DFT results

DFT-HSE06 gives an As<sub>P</sub> center (site 2 of 2) in tetragonal Sr<sub>8</sub>AuP<sub>5</sub> (space group I-4) (substituted fraction x = 1/10) a calculated widest gap near the Fermi level of 1.626 eV and a calculated gap between filled and empty levels of 1.626 eV.